First-principles data

1. Cl-passivated Si(001)-(2×1), reaction SiCl2(g) + Cl* → SiCl3* (insertion in a surface bond) at a surface Si atom, 2.36 nm² cell: RPBE//r²SCAN+rVV10 (remark: not checked against measurements) adsorption energy of the reactant before it reacts (negative values mean binding) 0.15 eV, reaction energy from separated reactants to product -0.27 eV